DFT results

Formula  Space group  System  Theory  Result
HfSiC2  P3m1  -  DFT (PBEsol)  cell length a 3.306 angstrom; lattice parameter c 10.95 angstrom
GaAlAsBi  R3m  -  DFT-LDA  cell length a 4.206 angstrom; lattice parameter c 20.71 angstrom; density ρ 5.974 g/cm3; average distance from each atom to its closest neighbor 2.514 angstrom; shortest interatomic distance 2.440 angstrom
LiPSe2  Cc  selenium-site iodine (2-fold site), at a (100) biaxial strain of +2.4% (ordered structure's axes), site fraction 1/16  DFT (PBE)  cell length a 12.40 angstrom; unit-cell edge length b 5.703 angstrom; lattice parameter c 5.667 angstrom; ⟨d_NN⟩ (dopant site, 2-fold coordination) 2.935 angstrom; atomic volume change ΔΩ/Ω_0 0.304 %
K2NaGaAs2  C2/c  gallium-site titanium, 1 of 4 replaced  r2SCAN meta-GGA  cell length a 9.395 angstrom; unit-cell edge length b 14.93 angstrom; lattice parameter c 6.545 angstrom; ⟨d_NN⟩ (dopant site, 4-fold coordination) 2.562 angstrom; atomic volume change ΔΩ/Ω_0 0.568 %
wolframite-type InVO4  P2/c  -  DFT (PBE)  cell length a 4.776 angstrom; unit-cell edge length b 5.720 angstrom; lattice parameter c 4.983 angstrom
Sb2InP3  P-6m2  -  DFT (PBEsol)  cell length a 4.579 angstrom; lattice parameter c 8.515 angstrom; density ρ 4.847 g/cm3; average distance from each atom to its closest neighbor 2.643 angstrom; shortest interatomic distance 2.643 angstrom
TiVSi4  F222  -  r2SCAN meta-GGA  cell length a 4.664 angstrom; unit-cell edge length b 8.086 angstrom; lattice parameter c 8.412 angstrom; density ρ 4.421 g/cm3; average distance from each atom to its closest neighbor 2.486 angstrom; average distance from Ti to its 10 nearest neighbors 2.620 angstrom
BeGeS3  R3m  germanium-site bismuth, 1 of 7 replaced  PBE+D3(BJ)  cell length a 3.456 angstrom; lattice parameter c 27.58 angstrom; ⟨d_NN⟩ (dopant site, 6-fold coordination) 2.665 angstrom; atomic volume change ΔΩ/Ω_0 2.341 %